* GaSnO2F (P4mm): r2SCAN meta-GGA occupation n_4s per Ga atom 0.5, gallium 4s band centre (filled states only, valence band top at zero) -7.32 eV, occupation n_4p per Ga atom 0.7, gallium 4p band centre (filled states only, valence band top at zero) -5.25 eV, occupation n_5s per Sn atom 1.6, tin 5s band centre (filled states only, valence band top at zero) -3.75 eV
* hexagonal magnesium palladium antimonide (MgPd6Sb2) (P-62m): r2SCAN meta-GGA magnesium electric field gradient (Vzz) 0.57 ×10²¹ V/m², EFG asymmetry parameter η at the Mg site 0.00, Mg quadrupolar coupling constant CQ (absolute value) 2.74 MHz, frequency of the uppermost Mg NQR line 0.823 MHz, antimony electric field gradient (Vzz) 17.7 ×10²¹ V/m², EFG asymmetry parameter η at the Sb site 0.00
* orthorhombic C6H6CuN5 (Pmmn): HSE06 hybrid DFT computed bandgap 4.81 eV
* orthorhombic intermetallic RbNa2Bi (Pmmn): r²SCAN+rVV10 E(VB) − E(VB−1) 0.00 eV
* SrCu4Ge2 (Cmmm): r2SCAN meta-GGA volume-normalised absorption cross-section of a small spherical particle in water over 400–700 nm 23 μm²/μm³, volume-normalised absorption cross-section of a small spherical particle in water over 700–1350 nm 7.6 μm²/μm³
* rhombohedral B36CCa3Si9 (R3m): r2SCAN meta-GGA E(VB) − E(VB−1) 0.27 eV
* orthorhombic GeSi2Y2 (Immm): r2SCAN meta-GGA hyperbolic bandwidth 0.00 eV, average interband ε₂ between 800 and 2500 nm 36
* Y4C5 (Pbam): r2SCAN meta-GGA imaginary dielectric function ε2 (interband only) at 0.5 eV 14, imaginary dielectric function ε2 (interband only) at 0.75 eV 12, imaginary dielectric function ε2 (interband only) at 1 eV 12, imaginary dielectric function ε2 (interband only) at 1.25 eV 10, imaginary dielectric function ε2 (interband only) at 1.5 eV 9.1, imaginary dielectric function ε2 (interband only) at 2 eV 6.4
* monoclinic CH6N2 (P2_1/c): r²SCAN+rVV10 heat of formation -0.11 eV/atom
* monoclinic GeO5SrV (C2/c): r²SCAN+U electron m* at 3° relative to the c axis 0.72 m_e, conduction-band effective mass 3° off the bc-plane normal 3.7 m_e
* orthorhombic intermetallic Ni2Cu5Ga (Pbam): r2SCAN meta-GGA nearest-neighbour bond length d(Ni–Ga) 2.45 angstrom, nearest-neighbour Cu–Cu distance 2.49 angstrom
* tetragonal copper manganese gallium selenide (Cu2MnGaSe4) (I-42m): r2SCAN meta-GGA bulk elastic modulus 65 GPa